DFT results

BaCa3TiAs4 in P-43n, (210) surface
functional: DFT (r2SCAN)
remark: perhaps lowered by a distortion
surface energy: 0.8 J/m²

ZnIn2As2Te in No. 44, (010) surface
functional: DFT (r2SCAN)
surface energy: 0.4 J/m²

Ag2HgGeTe4 in No. 121, (105) surface
functional: r2SCAN+rVV10
remark: perhaps lowered by a distortion
surface energy: 0.4 J/m²

LiCa4B3N6 in Im-3m, (321) surface
functional: DFT (r2SCAN)
remark: may be polar
surface energy: 1.4 J/m²

VTe2 (vanadium ditelluride) in No. 58, (121) surface
functional: r2SCAN+rVV10
surface energy: 0.8 J/m²

NaFeO2 (sodium ferrite) in No. 146, (10-11) surface
functional: DFT (r2SCAN)
remark: may be polar
surface energy: 0.8 J/m²

vanadium cobalt nickel silicide (V3CoNi2Si3) in No. 62, (001) surface
functional: DFT (r2SCAN)
surface energy: 2.7 J/m²

manganese copper gold nitride (Mn4Cu2Au2N) in No. 139, (001) surface
functional: DFT (r2SCAN)
surface energy: 1.2 J/m²

Fe2(S2)(SO4)2·22H2O in P-1, (1-10) surface, another cut
functional: r2SCAN+rVV10
surface energy: 0.2 J/m²

CdMnGeO4 in Imma, (001) surface
functional: r2SCAN+U+rVV10
surface energy: 1.2 J/m²

strontium tin sulfide (Sr3Sn2S7) in No. 55, (100) surface
functional: r2SCAN+rVV10
surface energy: 0.6 J/m²

intermetallic Pd8Pb in No. 139, (301) surface
functional: DFT (r2SCAN)
surface energy: 1.3 J/m²

chromium tantalum oxide (Cr3Ta7O19) in No. 6, (010) surface
functional: DFT (r2SCAN)
surface energy: 1.5 J/m²

Mn3Co4Ge6 in Cmm2, (010) surface
functional: DFT (r2SCAN)
surface energy: 1.4 J/m²

intermetallic Na2Mg3Pb2 in No. 132, (110) surface
functional: DFT (r2SCAN)
surface energy: 0.5 J/m²

scandium zirconium tantalum carbide (ScZrTa3C5) in No. 107, (110) surface
functional: DFT (r2SCAN)
surface energy: 1.5 J/m²

tetragonal Na3SbS4 in P-421c, (110) surface
functional: DFT (r2SCAN)
surface energy: 0.3 J/m²

fluorite-type lead(IV) oxide, (111) surface
functional: r2SCAN+rVV10
surface energy: 0.8 J/m²

Ca2PbSnPo3Te in No. 47, (110) surface
functional: r2SCAN+rVV10
surface energy: 0.5 J/m²

CdZn2BAs4 in No. 121, (112) surface
functional: r2SCAN+rVV10
surface energy: 0.4 J/m²

tin antimonide (Sn2Sb) in No. 166, (0001) surface
functional: r2SCAN+rVV10
surface energy: 0.2 J/m²

Zr6Ta2WTc7C8 in No. 25, (010) surface
functional: DFT (r2SCAN)
surface energy: 2.0 J/m²

Ca4Y4Mn2Fe3Zr3O24 in No. 9, (001) surface
functional: DFT (r2SCAN)
remark: may be polar
surface energy: 1.4 J/m²

lanthanum manganese boride (LaMn2B6) in No. 71, (211) surface
functional: DFT (r2SCAN)
surface energy: 1.9 J/m²